Formula & Space group & System & Theory & Result \\
\hline
MoGeSi & Cmmm & - & DFT-PBEsol & bulk modulus K 199 GPa \\
ZnNiRhCa$_2$ & No. 44 & at 6 GPa & PET-OMat-S (machine-learned potential) & frequency of the lowest Γ-point optical mode (negative values denote imaginary frequencies) 115.9 1/cm \\